Calculated properties

BP [F-43m], Ge on P's site at the coherent twin boundary on (111), a rotation twin, charge -1 by HSE06 on r2SCAN geometries (VASP) (remark: not checked against measurements; uncertain by about 0.005 eV from the potential step across the fault) => dopant segregation energy at the site closest to the fault plane, taken from the side of the polar fault with the lower dopant energy, negative values meaning segregation is favored -0.085 eV